Calculated properties

Within r2SCAN, brittle cleavage along a (100) sheet of Bi solutes occupying Mo lattice sites in cubic Mo (Im3̄m, no. 229) (Bi areal density 2.52 nm⁻², i.e. 1 per 4 in-plane primitive cells, uncharged cell, interlayer spacing 1.58 Å at the cut) (remark: not checked against measurements; r2SCAN probably overstates the clean faces' magnetism) is found to have a change in the rigid work of separation per Bi atom (from the pure crystal's) of -3.96 eV, a peak traction (in rigid separation) of 33.7 GPa and a relative change in the peak traction (from the pure crystal's) of -21.3 %.

atomic hydrogen on the silicon-terminated (112) face of tetragonal WSi₂ precovered with chlorine at 9.6 atoms/nm² (slab area 1.24 × 10⁻¹⁴ cm² per cell) was studied in rev-vdW-DF2 (remark: this method missed its lab check on clean surfaces; the surface itself rearranges; the layer rearranges into a lower form than its reference; the search may have missed a lower arrangement of the layer; may include a further rebuilding of the surface), where its formation energy (against H2(g)) equals -0.11 eV and its change in adsorption energy from the clean surface (positive if weaker) equals 0.47 eV.

Within r2SCAN+rVV10, Hf₀.₅Zr₀.₅O₂ in the tetragonal P42/nmc structure with Ho replacing 18.8% of the cations, charge-balanced by vacancies on 4.69% of the O sites (no applied stress, one SQS realization with cell contents Hf₁₃Zr₁₃Ho₆O₆₁) (remark: the tetragonal cell is distorted, and is tetragonal only on average; nearer to cubic than to tetragonal) is found to have an effective coordination number of Ho of 7.3, a mean bond length of Ho of 2.323 Å, an effective coordination number of Hf of 6.8, a mean bond length of Hf of 2.136 Å, an effective coordination number of Zr of 6.8 and a mean bond length of Zr of 2.156 Å.

cubic PtAl₂ (Fm3̄m, no. 225) (C1 (fluorite) structure, balanced biaxial tensile strain in (100), out-of-plane lattice spacing relaxed) was studied in r2SCAN, where its strain normal to the plane (at 0.8% biaxial strain) equals -1.0 %, its strain normal to the plane (at 2% biaxial strain) equals -2.3 %, its strain normal to the plane (at 4% biaxial strain) equals -4.3 %, its strain normal to the plane (at 6% biaxial strain) equals -5.8 %, its strain normal to the plane (at 8% biaxial strain) equals -7.2 % and its strain normal to the plane (at 10% biaxial strain) equals -8.4 %.

Within r2SCAN, a pair of substitutional titanium (replacing niobium) and interstitial oxygen atoms in cubic Nb (Im3̄m, no. 229) (separated by 2.15 Å, 4 host atoms adjacent to both, 5 Nb around O, 108-site supercell) (remark: not checked against measurements) is found to have a binding energy (positive if they attract) of 0.209 eV.

Within RPBE//r2SCAN+rVV10, the etch step (*O)SiF3 + *Si-F → *O-*Si + SiF4(g) (SiF4 leaving, with a neighbour's F; once the site has reacted with 1 HF) on α-quartz SiO₂(0001) with 9.7 × 10¹⁴ F atoms/cm² (simulation box with 1.44 nm² in-plane area) (remark: r2SCAN+rVV10 missed its lab check on desorption) is found to have a reaction energy (to the separated products) of 1.65 eV.

Within HSE06, the indium–manganese complex (InGa–MnGa) in GaN (charge 0, spin 2, about Cs symmetry, nucleus: Ga with 4 N at 1.94 to 1.95 Å, 3.15 Å from the atom with the most spin, mean of 2 alike) (remark: the isotropic part lacks core polarization) is found to have a principal ⁶⁹Ga hyperfine value (smallest in size) of 13.4 MHz, a principal ⁶⁹Ga hyperfine value (middle in size) of 14.2 MHz and a principal ⁶⁹Ga hyperfine value (largest in size) of 16.5 MHz.

Within RPBE on r2SCAN geometries, an Li atom dissolved interstitially in amorphous Ta₅₀C₂₅N₂₅ (largest interstitial voids as initial sites, relaxed, arithmetic mean over sites) (remark: the same calculation in r2SCAN missed its lab check; a learned potential made the glass; other atoms move most in some hops; the glass settled further at some sites; single hops understate the barrier to diffusion) is found to have a barrier of the easiest single hop of 1.68 eV and a solution energy at the easiest hop's saddle (against bulk Li) of 1.24 eV.